formula; symmetry; system; theory; remark; electron band mass [m_e]; experiment
Zn2HfPbO6; R3; -; revPBE; -; 0.29; -
Pb3HfTi2O9; Cmmm; -; DFT (PBE); doubtful; 0.79; -
Si3Ge3N8; R3; +3% uniaxial strain along [0001]; DFT (PBEsol); -; 0.32; -
MgPbSSe; R3m; -; DFT (PBEsol); -; 0.27; -
ScB2N3; Fmm2; same cell size and shape as AlB2N3; rVV10; -; 0.66; -
TaVO5; Pnma; ε_biax = -3.6% in the (001) plane; DFT (r2SCAN); -; 0.75; -
ordered ZnS0.5Te0.5; R3m; ε_biax = -0.8% in the (0001) plane; DFT (PBEsol); doubtful: the gap is so narrow that the bands may be inverted; 0.10; -
Sr3HfTi2O9; P4/mmm; -; LAK; -; 0.71; -
InGa2Al3N6; Cm; at 16 GPa; DFT (PBE); -; 0.25; -
MgLiP; P-62m; -; DFT (PBE); doubtful; 0.30; -
ordered Cd0.25Zn0.75Se0.125S0.625Te0.25; Cmm2; -; DFT (PBE); -; 0.11; -
silica; P6222; -; DFT (PBEsol); -; 0.52; SiO2 (amorphous): electron mass = 0.5 m_e (film, tunnelling effective mass, thermally grown thin oxide, Fowler-Nordheim tunnelling)
2H-WS2; P63/mmc; -0.75% uniaxial strain along [11-20]; LAK; doubtful; 0.54; -
ScBiO3; R3c; -; DFT (PBE); -; 0.69; -
ordered Mg0.2Zn0.8O; R-3m; shear strain of +2.25% between the [0001] and [11-20] directions; DFT (PBE); -; 0.20; -
Si5GeN8; Cc; +6.75% shear strain between [001] and [010]; DFT (PBEsol); -; 0.52; -